First-principles data

compound  symmetry  functional  heat of formation [eV/atom]
CdSiAsP  Cc  r2SCAN  -0.24